{"formula": "BiSnIn2(103) surface", "sg": "P4mm, no. 99", "xc": "r2SCAN+rVV10", "surface energy [J/m2]": 0.45}
{"formula": "Hf2ScN", "sg": "C2221, no. 20", "xc": "r2SCAN meta-GGA", "formation energy [eV/atom]": -0.99}